{"compound": "single HCl molecule on suspended single-layer h-BN containing a one-ring, six-atom vacancy with 6 singly H-terminated edge atoms", "system": "at the transition state for passing through", "method": "r²SCAN+rVV10", "harmonic wavenumber of the guest with the sheet held still (highest mode) [cm-1]": 2770, "harmonic wavenumber of the guest with the sheet held still (2nd highest mode) [cm-1]": 551, "harmonic wavenumber of the guest with the sheet held still (3rd highest mode) [cm-1]": 382, "harmonic wavenumber of the guest with the sheet held still (4th highest mode) [cm-1]": 216, "harmonic wavenumber of the guest with the sheet held still (5th highest mode) [cm-1]": 180}